Calculations on AlB2As3 in P63mc with r2SCAN yield a median photon energy hν for optical transitions of 5.234 eV.
Calculations on ordered Zn0.5Hg0.5S0.25Se0.5Te0.25 in Amm2 with r2SCAN yield a median photon energy hν for optical transitions of 3.966 eV.
With r2SCAN, we obtain for CdHfF6 in P4/mmm a median photon energy hν for optical transitions of 12.24 eV.
Calculations on Ca3Ga2O6 in I4/mmm (+2% uniaxial strain along [100], other dimensions held) with TASK yield a median photon energy hν for optical transitions of 10.47 eV.
With SG4, we obtain for BeCd3Se2Te2 in Pmm2 (on the lattice of BeHg3Se2Te2) a median photon energy hν for optical transitions of 4.479 eV.
Calculations on C3H3BrO2 in Cmc21 (at 2 GPa) with HSE06+BSE yield a median photon energy hν for optical transitions of 7.798 eV.
With AK13, we obtain for Ba2Mg2SiGe in Pmc21 a median photon energy hν for optical transitions of 2.704 eV.
With r2SCAN+D3(BJ), we obtain for ordered TiCl1.5Br1.5 in Amm2 (+3% biaxial strain in the (010) plane, other dimensions held) a median photon energy hν for optical transitions of 4.347 eV, a strain energy of 7.172 meV atom⁻¹ and an average in-plane normal stress (+ tensile, − compressive) of 1.619 GPa.
With PBEsol, we obtain for AgBC4N4 in P-43m (+0.8% biaxial strain in the (001) plane) a median photon energy hν for optical transitions of 7.561 eV, a strain energy of 0.087 meV atom⁻¹ and an average in-plane normal stress (+ tensile, − compressive) of 0.111 GPa.
With HSE06, we obtain for MgTiO3 in R-3c a median photon energy hν for optical transitions of 8.157 eV.
With r2SCAN, we obtain for AgAlGeS4 in I-4 a median photon energy hν for optical transitions of 6.466 eV.
With r2SCAN, we obtain for Sr2SH2 in P-3m1 (+4.5% shear strain between [1-100] and [0001]) a median photon energy hν for optical transitions of 7.088 eV, a strain energy of 4.463 meV atom⁻¹ and a shear stress of 1.500 GPa.
Calculations on VCoNiSi3 in R3m (+2.25% uniaxial strain along [1-100]) with r2SCAN yield a median photon energy hν for optical transitions of 2.564 eV, a strain energy of 5.663 meV atom⁻¹ and a uniaxial tensile stress (negative in compression) of 6.173 GPa.
With PBEsol, we obtain for Ba3Pb5O8 in I4mm a median photon energy hν for optical transitions of 4.797 eV.
With B3PW91, we obtain for ScB3N4 in P-43m (P-43m order) a median photon energy hν for optical transitions of 10.37 eV.
Calculations on Bi2InO4F in C2/m with PBEsol yield a median photon energy hν for optical transitions of 6.042 eV.
Calculations on ordered Li2Sn0.5Si0.5S3 in P1 (+4.5% uniaxial strain along [100], other dimensions held) with r2SCAN yield a median photon energy hν for optical transitions of 6.921 eV, a strain energy of 8.460 meV atom⁻¹ and a uniaxial tensile stress (negative in compression) of 2.978 GPa.
With TASK, we obtain for InGa3PSb3 in Amm2 (+1.5% biaxial strain in the (100) plane) a median photon energy hν for optical transitions of 3.917 eV.
With M06-HF, we obtain for ThRhAs in F-43m a median photon energy hν for optical transitions of 8.626 eV.
With PBEsol, we obtain for tetragonal YNbO4 in I41/a (+1% biaxial strain in the (001) plane) a median photon energy hν for optical transitions of 7.823 eV, a strain energy of 2.271 meV atom⁻¹ and an average in-plane normal stress (+ tensile, − compressive) of 3.257 GPa.
Calculations on Rb3ScF6 in Fm-3m with PBEsol yield a median photon energy hν for optical transitions of 15.11 eV.
Calculations on antifluorite Mg2Ge in Fm-3m (+1% uniaxial strain along [001]) with PBEsol yield a median photon energy hν for optical transitions of 2.705 eV, a strain energy of 0.662 meV atom⁻¹ and a uniaxial tensile stress (negative in compression) of 1.041 GPa.
Calculations on ordered Hf0.5Zr0.5SiO4 in P-42m with PBEsol yield a median photon energy hν for optical transitions of 8.748 eV.
Calculations on SrAu2GeS4 in I222 with evGW0@r2SCAN yield a median photon energy hν for optical transitions of 6.330 eV.
With TASK, we obtain for SrCaSe4 in P4/nbm (on the lattice of SrCaTe4) a median photon energy hν for optical transitions of 6.491 eV.
With HSE06, we obtain for MgGa2Te4 in Ama2 a median photon energy hν for optical transitions of 4.880 eV.